DFT results

- gaseous RhO(OH)2⁻, singlet, anion of: dihydroxooxorhodium: B2GP-PLYP-D3(BJ)//ωB97X-D3(BJ) (remark: a ground state's spin is unsure) electronic energy of the triplet relative to the singlet 0.17 eV
- bare W(110), C atom (bonded to O and 2 C, and to W of the surface) of intact adsorbed acetone, coverage 0.88 per nm²: r2SCAN+rVV10 bond length C-O 1.50 Å, shortest bond length C-C 1.50 Å, longest bond length C-C 1.51 Å, bond length C-W (to the surface) 2.17 Å, height above the adsorbate-free surface's top heavy atom 2.2 Å
- WC in P-6m2, free-standing 0.44 nm thick (11-20) film, 3 atomic layers, 300 K, current along [1-100]: PBEsol on rescaled r2SCAN geometries (remark: not checked against measurements; functionals differ widely on its moments) ballistic conductance per width (Fermi level shifted by -0.2 eV) 4.70 G₀/nm, ballistic conductance per width (Fermi level shifted by -0.1 eV) 4.22 G₀/nm, ballistic conductance per width (Fermi level shifted by +0.1 eV) 2.64 G₀/nm, ballistic conductance per width (Fermi level shifted by +0.2 eV) 2.64 G₀/nm
- Al(EtCp)(CH3)2 adsorbed on Al/Ir-terminated IrAl(110): optB88-vdW//rev-vdW-DF2 (remark: the same calculation in rev-vdW-DF2 missed its lab check) adsorption energy (negative if bound) -2.86 eV, formation energy (against Al(s), CH4(g) and H2(g)) 5.14 eV
- breakup of the free negative ion RhHCl₂⁻ into RhHCl and Cl⁻ fragments: ωB97M-V//ωB97X-D3(BJ) (remark: not checked against measurements) dissociation energy at 0 K 2.84 eV
- amorphous InGaZnO4, O atom (neighbours Ga at 1.83 Å (which has 4 O), Zn at 1.95 Å (5 O), Zn at 1.98 Å (4 O)), defect-free, quenched sample 8, rearranged to a lower form, 1 eV broadening, energy scale calibrated to ZnO's measured peak: r2SCAN with half a core hole (remark: not checked against measurements; a learned potential made the glass) peak cross-section of the O K-edge absorption (1st of 4 peaks) 1.13 Mb, peak cross-section of the O K-edge absorption (2nd of 4 peaks) 0.72 Mb, peak cross-section of the O K-edge absorption (3rd of 4 peaks) 0.61 Mb, peak cross-section of the O K-edge absorption (4th of 4 peaks) 0.41 Mb
- Li adatom on a free-standing 1H-MoSe₂ monolayer with a V_Se2 column vacancy (top and bottom Se of the same column missing): RPBE on r2SCAN+rVV10 geometries (remark: the same calculation in r2SCAN+rVV10 missed its lab check) binding energy (at its deepest site, against the free atom, positive if bound) 2.01 eV, energy relative to the free atom (at the transition state for passing through) 1.91 eV, energy relative to an adatom on the pristine sheet (at its deepest site) -0.93 eV, energy relative to an adatom on the pristine sheet (at the transition state for passing through) 2.99 eV
- protolytic ligand substitution of WCl₆(g) with (CH₃)₂NNH₂(g) that produces W(CH₃N(CH₃)NH)Cl₅(g) and releases HCl(g): PBE0-D3(BJ)//ωB97X-D3(BJ) (remark: the same calculation in ωB97M-V missed its lab check on activation energies) activation enthalpy at 298 K (from separated reactants, singlet path) 59.6 kJ/mol
- reaction Ru(tmm)(CO)3* + O* → Ru(tmm)(CO)2* + CO2* on Ru(10-11), tmm: trimethylenemethane: optB88-vdW//rev-vdW-DF2 (remark: the same calculation in rev-vdW-DF2 missed its lab check; only an estimate, as no saddle converged) activation barrier from the separately adsorbed reactants 1.82 eV
- wurtzite Al0.75Sc0.25N with Ca on 2.08% of the cation sites and O on 2.08% of the anion sites, stress-free, one quasi-random Al35Sc12CaN47O cell: r2SCAN+rVV10 (remark: not checked against measurements) lattice constant a 3.231 Å, lattice constant c 5.012 Å
- Mg on Sn's site in free-standing monolayer 1T-SnS2: r2SCAN+rVV10 most stable charge with Fermi level in mid gap 0.00 e
- MgO(111) pre-hydroxylated to 13.1 bridging OH per nm², with 1.1 HF per nm² subsequently adsorbed, reaction HF(g) → HF(surface, split or whole), 0.92 nm² surface cell: HSE06//r2SCAN+rVV10 (remark: not checked against measurements; a rebuilt layer, which a real surface needn't reach) mean reaction energy (from zero up to this coverage) -1.42 eV
- 8-formula-unit SrHfO₃ perovskite supercell with 1 Ga substituted for Hf and 1 F for O, lowest-energy configuration found, zero stress, space group P1: r2SCAN+rVV10 (remark: not checked against measurements) share of O in the valence band edge 0.94, share of Hf in the conduction band edge 0.83, share of Sr in the conduction band edge 0.10, share of O in the conduction band edge 0.06
- α-quartz SiO2 in P3221, Ge on Si's site next to Ge on Si's site, charge -1, spin 1/2, about C1 symmetry, nucleus: Ge with 4 O at 1.79 to 1.92 Å, part of the defect and with the most spin: PBEsol on HSE06 geometries (remark: this charge is never the stable one; the sign means little, as η is near 1) quadrupole coupling eQVzz/h of ⁷³Ge -27.0 MHz
- reaction WCl5(g) + 9/2 SiH2I2(g) → WSi2(s) + 5/2 SiCl2(g) + 9 HI(g): optB88-vdW//rev-vdW-DF2 (remark: this method missed its lab check, putting depositions too far uphill) electronic reaction energy 5.66 eV, reaction free energy with each gas at 1 bar (200 °C) 1.52 eV, reaction free energy with each gas at 1 bar (300 °C) 0.77 eV, reaction free energy with each gas at 1 bar (400 °C) 0.01 eV
- amorphous In-Ga-Zn-O (In:Ga:Zn = 1:1:2), O atom (bonded to 1 In, 1 Ga and 2 Zn; 3.55 Å from the defect) at interstitial H (charge +1; as a hydroxyl; nearest metals Ga at 2.3 Å, Zn at 2.4 Å, Ga at 2.7 Å, Zn at 2.9 Å and Ga at 3.6 Å): DFT (r2SCAN) (remark: not checked against measurements; a learned potential made the glass; without the cell's charged background, about 0.2 eV higher per unit of positive charge; with the core hole its sign may differ) initial-state O 1s binding-energy shift (relative to its element's mean in the defect-free film) 0.25 eV, initial-state O 1s binding-energy shift (relative to the same atom without the defect) -0.01 eV
- tantalum metal in Im-3m, substitutional Sc impurity: RPBE + defect scattering theory residual resistivity in the dilute limit 2.48 μΩ cm per at.%
- gas-phase dissociative electron attachment e⁻ + In(iPr)2 → In(iPr)⁻ + iPr: r2SCAN-D4//ωB97X-D3(BJ) (remark: not checked against measurements) thermochemical threshold energy at 0 K 0.30 eV
- wurtzite GaN in P63mc, interstitial F next to interstitial H, charge 0: DFT (r2SCAN) Bader charge of N (one atom 1.5 Å from the defect's centre) -1.44 e, Bader charge of Ga (one atom 1.8 Å from the defect's centre) 1.64 e, Bader charge of Ga (mean over 2 atoms 2.3 Å from the defect's centre) 1.64 e, Bader charge of N (mean over 2 atoms 2.6 Å from the defect's centre) -1.61 e, Bader charge of Ga (mean over 2 atoms 2.9 Å from the defect's centre) 1.68 e, Bader charge of N (mean over 3 atoms 2.9 Å from the defect's centre) -1.59 e
- amorphous In-Ga-Zn-O (In:Ga:Zn = 1:1:4), H atom (neighbours Zn at 1.80 Å (which has 3 O), Zn at 1.83 Å (3 O), Zn at 1.99 Å (3 O); nearest O at 2.68 and 2.71 Å; H at 2.27 Å) at an O vacancy holding two H (charge +1; as two H on metals; the missing O was bonded to 1 In and 3 Zn; nearest metals Zn at 1.8 Å, Zn at 1.9 Å, Zn at 2.1 Å, In at 2.6 Å and Ga at 3.2 Å): LAK on r2SCAN geometries (remark: a learned potential made the glass; this form is never the stable one in HSE06) isotropic ¹H hyperfine coupling 264 MHz, principal ¹H hyperfine value (smallest in size) 261 MHz, principal ¹H hyperfine value (middle in size) 262 MHz, principal ¹H hyperfine value (largest in size) 268 MHz
- a-InZnO (In:Zn = 1:3), O atom (neighbours Zn at 1.90 Å (which has 4 O), Zn at 1.95 Å (3 O), Zn at 2.03 Å (5 O), Zn at 2.06 Å (5 O); 3.19 Å from the defect) at an O vacancy holding one H (charge -1; as H on metal; the missing O was bonded to 1 In and 3 Zn; nearest metals Zn at 1.9 Å, Zn at 2.0 Å, Zn at 2.1 Å, In at 2.1 Å and Zn at 3.0 Å): HSE06 ΔSCF on r2SCAN geometries (remark: not checked against measurements; a learned potential made the glass; it may ionize in a larger cell; metals trap two of the electrons, and in HSE06 such forms are almost never as stable as charge +1; without the cell's charged background, about 0.2 eV higher per unit of positive charge) core-level O 1s binding-energy shift (relative to its element's mean in the defect-free film) -0.98 eV
- amorphous In-Ga-Zn oxide (In:Ga:Zn = 2:3:1), Ga atom (bonded to 5 O; 3.41 Å from the defect) at interstitial H (charge +1; as a hydroxyl; nearest metals Ga at 2.4 Å, Ga at 2.7 Å, In at 2.7 Å, Zn at 2.8 Å and Ga at 2.9 Å): DFT (r2SCAN) (remark: such values missed their lab check; a learned potential made the glass) quadrupole coupling C_Q of ⁷¹Ga 17.8 MHz, field-gradient asymmetry η 0.51
- aqueous cleavage of the Si-O bond of Si(OSi(OH)3)(OH)2-OSi(OH)3 (a cluster model of SiO2) by water, pure water, 3 explicit water molecules added, associative alternative to the lowest pathway identified: LC-ωPBE-D3(BJ)/SMD//B3LYP-D4 (remark: this method missed its lab check) Gibbs energy barrier at 25 °C (largest rise from the reactants or any minimum reached first) 81.8 kJ/mol
- titanium-doped Hf₀.₅Zr₀.₅O₂ in the polar Pca2_1 phase, Ti on 18.8% of cation sites, no applied stress, one quasirandom Hf₁₃Zr₁₃Ti₆O₆₄ supercell, single-domain homogeneous reversal by way of the T phase (P4_2/nmc): r2SCAN+rVV10 (remark: the tetragonal structure is distorted) volume per cation site (at the transition state) 33.04 Å³, computed band gap (at the transition state) 3.3 eV